{"formula": "a-In–Ga–Zn–O with cation ratio In:Ga:Zn = 3:2:1", "case": "O atom (bonded to 2 In, 1 Ga and 1 Zn; 2.72 Å from the defect) at an O vacancy (charge 0; the missing O was bonded to 3 In and 1 Zn; nearest metals In at 1.9 Å, Zn at 1.9 Å, In at 2.1 Å, In at 3.2 Å and Zn at 3.5 Å)", "xc": "r2SCAN meta-GGA", "remark": "not checked against measurements; a learned potential made the glass; it may ionize in a larger cell; with the core hole its sign may differ", "initial-state oxygen 1s core-electron binding energy minus its mean value in the film without defects [eV]": -0.23, "initial-state O 1s core-level shift (CLS) from the same atom's binding energy in the pristine structure [eV]": 0.25}
{"formula": "a-Ga-Zn-O (cation ratio Ga:Zn = 2:1)", "case": "O atom (bonded to 3 Ga; 3.48 Å from the defect) at an O vacancy holding two H (charge +2; as one H on metal and a hydroxyl; the missing O was bonded to 2 Ga and 1 Zn; nearest metals Zn at 1.7 Å, Ga at 1.8 Å, Ga at 3.1 Å, Ga at 3.3 Å and Ga at 3.3 Å)", "xc": "r2SCAN meta-GGA", "remark": "not checked against measurements; a learned potential made the glass; includes a lasting rearrangement of the glass; without the cell's charged background, about 0.2 eV higher per unit of positive charge; with the core hole its sign may differ", "initial-state oxygen 1s core-electron binding energy minus its mean value in the film without defects [eV]": 0.92, "initial-state O 1s core-level shift (CLS) from the same atom's binding energy in the pristine structure [eV]": 0.11}
{"formula": "amorphous In-Ga-Zn oxide (In:Ga:Zn = 1:3:6)", "case": "O atom (bonded to 4 Zn; 3.48 Å from the defect) at interstitial H (charge -1; as H on metal; nearest metals Zn at 1.6 Å, Zn at 1.8 Å, Ga at 2.5 Å, Zn at 3.1 Å and Zn at 3.3 Å)", "xc": "r2SCAN meta-GGA", "remark": "not checked against measurements; a learned potential made the glass; usually not the lowest form at this charge; without the cell's charged background, about 0.2 eV higher per unit of positive charge; with the core hole its sign may differ", "initial-state oxygen 1s core-electron binding energy minus its mean value in the film without defects [eV]": 0.26, "initial-state O 1s core-level shift (CLS) from the same atom's binding energy in the pristine structure [eV]": 0.07}
{"formula": "a-In–Ga–Zn–O with cation ratio In:Ga:Zn = 1:4:1", "case": "O atom (bonded to 2 Ga and 1 Zn; to 1 In, 2 Ga and 1 Zn without the defect; 2.59 Å from the defect) at interstitial H (charge -1; as a hydroxyl; nearest metals Zn at 2.4 Å, Ga at 2.5 Å, In at 2.6 Å, Zn at 2.7 Å and Zn at 2.7 Å)", "xc": "r2SCAN meta-GGA", "remark": "not checked against measurements; a learned potential made the glass; it may ionize in a larger cell; metals trap two of the electrons, and in HSE06 such forms are almost never as stable as charge +1; without the cell's charged background, about 0.2 eV higher per unit of positive charge; with the core hole its sign may differ", "initial-state oxygen 1s core-electron binding energy minus its mean value in the film without defects [eV]": -0.49, "initial-state O 1s core-level shift (CLS) from the same atom's binding energy in the pristine structure [eV]": -0.45}
{"formula": "amorphous InGaZnO4 (cooled at 3 K/ps)", "case": "O atom (bonded to 1 In, 1 Ga and 1 Zn; 2.50 Å from the defect) at an O vacancy (charge +2; the missing O was bonded to 1 In, 1 Ga and 1 Zn; nearest metals In at 2.1 Å, Ga at 2.4 Å, Zn at 2.7 Å, Ga at 3.6 Å and Ga at 3.7 Å)", "xc": "r2SCAN meta-GGA", "remark": "not checked against measurements; a learned potential made the glass; includes a lasting rearrangement of the glass; without the cell's charged background, about 0.2 eV higher per unit of positive charge; with the core hole its sign may differ", "initial-state oxygen 1s core-electron binding energy minus its mean value in the film without defects [eV]": 0.32, "initial-state O 1s core-level shift (CLS) from the same atom's binding energy in the pristine structure [eV]": 0.41}
{"formula": "a-Ga-Zn-O (cation ratio Ga:Zn = 1:1)", "case": "O atom (neighbours Ga at 1.90 Å (which has 4 O), Zn at 1.95 Å (5 O), Zn at 1.96 Å (4 O); 2.51 Å from the defect) at interstitial H (charge -1; as H on metal; nearest metals Zn at 1.6 Å, Ga at 1.8 Å, Zn at 2.4 Å, Ga at 3.0 Å and Zn at 3.1 Å)", "xc": "r2SCAN meta-GGA", "remark": "not checked against measurements; a learned potential made the glass; usually not the lowest form at this charge; without the cell's charged background, about 0.2 eV higher per unit of positive charge; with the core hole its sign may differ", "initial-state oxygen 1s core-electron binding energy minus its mean value in the film without defects [eV]": -0.56, "initial-state O 1s core-level shift (CLS) from the same atom's binding energy in the pristine structure [eV]": -0.78}
{"formula": "a-Ga-Zn-O (cation ratio Ga:Zn = 5:1)", "case": "O atom (bonded to 3 Ga; 2.63 Å from the defect) at interstitial H (charge +1; as a hydroxyl; nearest metals Ga at 2.4 Å, Ga at 2.4 Å, Ga at 2.8 Å, Ga at 3.0 Å and Ga at 3.1 Å)", "xc": "r2SCAN meta-GGA", "remark": "not checked against measurements; a learned potential made the glass; without the cell's charged background, about 0.2 eV higher per unit of positive charge; with the core hole its sign may differ", "initial-state oxygen 1s core-electron binding energy minus its mean value in the film without defects [eV]": -0.03, "initial-state O 1s core-level shift (CLS) from the same atom's binding energy in the pristine structure [eV]": 0.05}
{"formula": "a-In-Zn-O (cation ratio In:Zn = 2:1)", "case": "O atom (bonded to 2 In and 1 Zn; 2.77 Å from the defect) at interstitial H (charge -1; as H on metal; nearest metals Zn at 2.0 Å, In at 2.0 Å, Zn at 2.0 Å, Zn at 2.3 Å and Zn at 3.1 Å)", "xc": "r2SCAN meta-GGA", "remark": "not checked against measurements; a learned potential made the glass; it may ionize in a larger cell; usually not the lowest form at this charge; without the cell's charged background, about 0.2 eV higher per unit of positive charge; with the core hole its sign may differ", "initial-state oxygen 1s core-electron binding energy minus its mean value in the film without defects [eV]": -0.70, "initial-state O 1s core-level shift (CLS) from the same atom's binding energy in the pristine structure [eV]": -0.05}
{"formula": "a-In-Ga-O (cation ratio In:Ga = 1:5)", "case": "O atom (bonded to 3 Ga; 2.77 Å from the defect) at an O vacancy holding one H (charge +1; as H on metal; the missing O was bonded to 3 Ga; nearest metals Ga at 1.7 Å, Ga at 2.1 Å, Ga at 2.2 Å, Ga at 3.4 Å and Ga at 3.6 Å)", "xc": "r2SCAN meta-GGA", "remark": "not checked against measurements; a learned potential made the glass; the structure isn't a minimum in HSE06; without the cell's charged background, about 0.2 eV higher per unit of positive charge; with the core hole its sign may differ", "initial-state oxygen 1s core-electron binding energy minus its mean value in the film without defects [eV]": 0.28, "initial-state O 1s core-level shift (CLS) from the same atom's binding energy in the pristine structure [eV]": 0.22}
{"formula": "a-In-Zn-O (cation ratio In:Zn = 1:2)", "case": "O atom (bonded to 3 In and 1 Zn; 3.22 Å from the defect) at interstitial H (charge -1; as H on metal; nearest metals In at 1.9 Å, Zn at 2.0 Å, In at 2.2 Å, In at 3.2 Å and In at 3.2 Å)", "xc": "r2SCAN meta-GGA", "remark": "not checked against measurements; a learned potential made the glass; usually not the lowest form at this charge; without the cell's charged background, about 0.2 eV higher per unit of positive charge; with the core hole its sign may differ", "initial-state oxygen 1s core-electron binding energy minus its mean value in the film without defects [eV]": -0.06, "initial-state O 1s core-level shift (CLS) from the same atom's binding energy in the pristine structure [eV]": -0.05}
{"formula": "a-In–Ga–Zn–O with cation ratio In:Ga:Zn = 1:1:2", "case": "O atom (bonded to 1 In, 1 Ga and 1 Zn; 3.65 Å from the defect) at an O vacancy with one H 3.4 Å away (charge -1; as H on metal; the missing O was bonded to 1 Ga and 3 Zn; the metals nearest to the vacant site are Zn at 1.5 Å, Ga at 1.6 Å, Zn at 2.8 Å, Zn at 3.3 Å and Zn at 3.4 Å)", "xc": "r2SCAN meta-GGA", "remark": "not checked against measurements; a learned potential made the glass; metals trap two of the electrons, and in HSE06 such forms are almost never as stable as charge +1; without the cell's charged background, about 0.2 eV higher per unit of positive charge; with the core hole its sign may differ", "initial-state oxygen 1s core-electron binding energy minus its mean value in the film without defects [eV]": 0.19, "initial-state O 1s core-level shift (CLS) from the same atom's binding energy in the pristine structure [eV]": 0.07}
{"formula": "a-In–Ga–Zn–O with cation ratio In:Ga:Zn = 5:1:6", "case": "O atom (bonded to 1 In, 1 Ga and 2 Zn; 3.09 Å from the defect) at an O vacancy (charge +2; the missing O was bonded to 4 Zn; nearest metals Zn at 2.0 Å, Zn at 2.1 Å, Zn at 2.1 Å, Zn at 2.3 Å and Ga at 3.3 Å)", "xc": "r2SCAN meta-GGA", "remark": "not checked against measurements; a learned potential made the glass; without the cell's charged background, about 0.2 eV higher per unit of positive charge; with the core hole its sign may differ", "initial-state oxygen 1s core-electron binding energy minus its mean value in the film without defects [eV]": 0.31, "initial-state O 1s core-level shift (CLS) from the same atom's binding energy in the pristine structure [eV]": -0.14}
{"formula": "Ga2O3 (amorphous)", "case": "O atom (neighbours Ga at 1.81 Å (which has 4 O), Ga at 1.87 Å (5 O), Ga at 2.03 Å (6 O); 3.82 Å from the defect) at interstitial H (charge -1; as H on metal; nearest metals Ga at 1.6 Å, Ga at 1.8 Å, Ga at 2.8 Å, Ga at 2.8 Å and Ga at 3.0 Å)", "xc": "r2SCAN meta-GGA", "remark": "not checked against measurements; a learned potential made the glass; usually not the lowest form at this charge; includes a lasting rearrangement of the glass; without the cell's charged background, about 0.2 eV higher per unit of positive charge; with the core hole its sign may differ", "initial-state oxygen 1s core-electron binding energy minus its mean value in the film without defects [eV]": 0.28, "initial-state O 1s core-level shift (CLS) from the same atom's binding energy in the pristine structure [eV]": -0.21}
{"formula": "a-In–Ga–Zn–O with cation ratio In:Ga:Zn = 1:1:4", "case": "O atom (bonded to 2 In and 2 Zn; 2.39 Å from the defect) at an O vacancy with one H 4.2 Å away (charge -1; as H on metal; the missing O was bonded to 1 In and 3 Zn; the metals nearest to the vacant site are Ga at 1.5 Å, In at 1.8 Å, Zn at 2.5 Å, Zn at 2.6 Å and Zn at 3.3 Å)", "xc": "r2SCAN meta-GGA", "remark": "not checked against measurements; a learned potential made the glass; metals trap two of the electrons, and in HSE06 such forms are almost never as stable as charge +1; without the cell's charged background, about 0.2 eV higher per unit of positive charge; with the core hole its sign may differ", "initial-state oxygen 1s core-electron binding energy minus its mean value in the film without defects [eV]": -0.53, "initial-state O 1s core-level shift (CLS) from the same atom's binding energy in the pristine structure [eV]": -0.31}
{"formula": "amorphous In-Zn oxide (In:Zn = 1:5)", "case": "O atom (neighbours Zn at 1.89 Å (which has 4 O), Zn at 1.96 Å (4 O), Zn at 2.00 Å (5 O), Zn at 2.18 Å (5 O)), defect-free, quenched sample 4", "xc": "r2SCAN meta-GGA", "remark": "not checked against measurements; a learned potential made the glass", "initial-state oxygen 1s core-electron binding energy minus its mean value in the film without defects [eV]": -0.20}
{"formula": "a-In-Zn-O (cation ratio In:Zn = 1:1)", "case": "O atom (bonded to 2 In and 2 Zn; 3.67 Å from the defect) at an O vacancy (charge +2; the missing O was bonded to 1 In and 3 Zn; nearest metals In at 1.9 Å, Zn at 2.2 Å, Zn at 2.6 Å, Zn at 3.0 Å and Zn at 3.3 Å)", "xc": "r2SCAN meta-GGA", "remark": "not checked against measurements; a learned potential made the glass; includes a lasting rearrangement of the glass; without the cell's charged background, about 0.2 eV higher per unit of positive charge; with the core hole its sign may differ", "initial-state oxygen 1s core-electron binding energy minus its mean value in the film without defects [eV]": 0.50, "initial-state O 1s core-level shift (CLS) from the same atom's binding energy in the pristine structure [eV]": 0.08}